Calculated properties

We ran GGA-PBE on LiYFeH6 [F-43m] and found that its volume is 8.1 Å³/atom.

When orthorhombic Ba3AsTe [Fddd] is calculated with r²SCAN, the volume is 49.4 Å³/atom.